Calculated properties

SrHf2F10 (C2/c) was studied in r2SCAN, where its single-crystal elastic constant C46 equals -5.8 GPa. Tb$_3$CuGeSe$_7$ (P6$_3$) was studied in r2SCAN, where its single-crystal elastic constant C11 equals 111 GPa, its single-crystal elastic constant C12 equals 37.9 GPa, its single-crystal elastic constant C13 equals 46.5 GPa, its single-crystal elastic constant C33 equals 57.2 GPa and its single-crystal elastic constant C44 equals 32.5 GPa. Within r2SCAN+U, CaVMoO$_6$ (Cc) is found to have a single-crystal elastic constant C46 of -17.4 GPa. Sc$_2$Cu$_2$Sn (P4/mbm) was studied in r2SCAN, where its single-crystal elastic constant C11 equals 173 GPa, its single-crystal elastic constant C12 equals 60.7 GPa, its single-crystal elastic constant C13 equals 71.6 GPa, its single-crystal elastic constant C33 equals 126 GPa, its single-crystal elastic constant C44 equals 68.1 GPa and its single-crystal elastic constant C66 equals 56.9 GPa. Nb3VSe8 (R-3m) was studied in r2SCAN+rVV10, where its single-crystal elastic constant C11 equals 120 GPa, its single-crystal elastic constant C12 equals 20.7 GPa, its single-crystal elastic constant C13 equals 12.8 GPa, its single-crystal elastic constant C33 equals 46.4 GPa, its single-crystal elastic constant C44 equals 7.5 GPa and its single-crystal elastic constant C14 equals 0.0 GPa. Ba$_2$PdAu (P2$_1$/m) was studied in r2SCAN, where its single-crystal elastic constant C11 equals 46.8 GPa, its single-crystal elastic constant C12 equals 25.9 GPa, its single-crystal elastic constant C13 equals 21.2 GPa, its single-crystal elastic constant C22 equals 49.7 GPa, its single-crystal elastic constant C23 equals 28.0 GPa and its single-crystal elastic constant C33 equals 53.3 GPa. InGeTaS$_5$ (P-1) was studied in r2SCAN, where its single-crystal elastic constant C11 equals 21.4 GPa, its single-crystal elastic constant C12 equals 6.0 GPa, its single-crystal elastic constant C13 equals 12.9 GPa, its single-crystal elastic constant C22 equals 77.6 GPa, its single-crystal elastic constant C23 equals 9.1 GPa and its single-crystal elastic constant C33 equals 44.2 GPa. Within r2SCAN, Sr$_2$RuH$_6$ (Fm-3m) is found to have a single-crystal elastic constant C11 of 109 GPa, a single-crystal elastic constant C12 of 24.2 GPa and a single-crystal elastic constant C44 of 30.3 GPa. Ag$_6$CuF$_{12}$ (R-3) was studied in r2SCAN, where its single-crystal elastic constant C15 equals -2.6 GPa. ScHfRhZn (P4mm) was studied in r2SCAN, where its single-crystal elastic constant C11 equals 138 GPa, its single-crystal elastic constant C12 equals 110 GPa, its single-crystal elastic constant C13 equals 98.3 GPa, its single-crystal elastic constant C33 equals 165 GPa, its single-crystal elastic constant C44 equals 61.6 GPa and its single-crystal elastic constant C66 equals 76.8 GPa. Sr$_9$In$_3$N$_2$ (P-3m1) was studied in r2SCAN, where its single-crystal elastic constant C11 equals 62.8 GPa, its single-crystal elastic constant C12 equals 15.0 GPa, its single-crystal elastic constant C13 equals 10.7 GPa, its single-crystal elastic constant C33 equals 66.1 GPa, its single-crystal elastic constant C44 equals 20.3 GPa and its single-crystal elastic constant C14 equals -3.0 GPa. CrAgAu$_6$ (P4/mmm) was studied in r2SCAN, where its single-crystal elastic constant C11 equals 162 GPa, its single-crystal elastic constant C12 equals 127 GPa, its single-crystal elastic constant C13 equals 129 GPa, its single-crystal elastic constant C33 equals 161 GPa, its single-crystal elastic constant C44 equals 34.7 GPa and its single-crystal elastic constant C66 equals 33.1 GPa. Within r2SCAN+rVV10, C$_{12}$H$_{12}$N$_2$Te$_2$ (P-1) is found to have a single-crystal elastic constant C11 of 18.5 GPa, a single-crystal elastic constant C12 of 9.2 GPa, a single-crystal elastic constant C13 of 6.1 GPa, a single-crystal elastic constant C22 of 16.4 GPa, a single-crystal elastic constant C23 of 5.2 GPa and a single-crystal elastic constant C33 of 23.3 GPa. Hf$_3$Mn$_2$Pt (P4/mmm) was studied in r2SCAN, where its single-crystal elastic constant C11 equals 334 GPa, its single-crystal elastic constant C12 equals 108 GPa, its single-crystal elastic constant C13 equals 109 GPa, its single-crystal elastic constant C33 equals 330 GPa, its single-crystal elastic constant C44 equals 64.0 GPa and its single-crystal elastic constant C66 equals 77.7 GPa. GaCrS$_3$ (C2/c) was studied in r2SCAN, where its single-crystal elastic constant C46 equals 7.6 GPa. Ti$_2$MnCu (P4/mmm) was studied in r2SCAN, where its single-crystal elastic constant C11 equals 276 GPa, its single-crystal elastic constant C12 equals 115 GPa, its single-crystal elastic constant C13 equals 126 GPa, its single-crystal elastic constant C33 equals 213 GPa, its single-crystal elastic constant C44 equals 52.6 GPa and its single-crystal elastic constant C66 equals 56.7 GPa. Within r2SCAN, LiEu$_2$Si$_3$ (C2/m) is found to have a single-crystal elastic constant C11 of 118 GPa, a single-crystal elastic constant C12 of 23.2 GPa, a single-crystal elastic constant C13 of 24.3 GPa, a single-crystal elastic constant C22 of 102 GPa, a single-crystal elastic constant C23 of 36.2 GPa and a single-crystal elastic constant C33 of 108 GPa. strontium peroxide (Pnma) was studied in r2SCAN (remark: elastically unstable), where its single-crystal elastic constant C44 equals 35.3 GPa, its single-crystal elastic constant C55 equals -10.9 GPa and its single-crystal elastic constant C66 equals 52.3 GPa. Within r2SCAN, LaCu$_6$Al$_6$ (Immm) is found to have a single-crystal elastic constant C11 of 219 GPa, a single-crystal elastic constant C12 of 57.1 GPa, a single-crystal elastic constant C13 of 66.2 GPa, a single-crystal elastic constant C22 of 261 GPa, a single-crystal elastic constant C23 of 34.8 GPa and a single-crystal elastic constant C33 of 245 GPa. Ca2La3Rh2 (C2/m) was studied in r2SCAN, where its single-crystal elastic constant C44 equals 19.6 GPa, its single-crystal elastic constant C55 equals 14.4 GPa, its single-crystal elastic constant C66 equals 18.2 GPa, its single-crystal elastic constant C15 equals 3.4 GPa, its single-crystal elastic constant C25 equals -1.0 GPa and its single-crystal elastic constant C35 equals -0.7 GPa. Within r2SCAN, V$_2$RhPd$_6$ (C2/m) is found to have a single-crystal elastic constant C46 of 3.7 GPa. Pd$_2$PtCu$_2$Au$_2$ (C2/m) was studied in r2SCAN, where its single-crystal elastic constant C11 equals 239 GPa, its single-crystal elastic constant C12 equals 166 GPa, its single-crystal elastic constant C13 equals 134 GPa, its single-crystal elastic constant C22 equals 204 GPa, its single-crystal elastic constant C23 equals 156 GPa and its single-crystal elastic constant C33 equals 239 GPa. Li$_8$IrO$_6$ (R-3) was studied in r2SCAN, where its single-crystal elastic constant C15 equals -46.5 GPa. YSbS$_3$ (P2$_1$/m) was studied in r2SCAN+rVV10, where its single-crystal elastic constant C46 equals 2.2 GPa.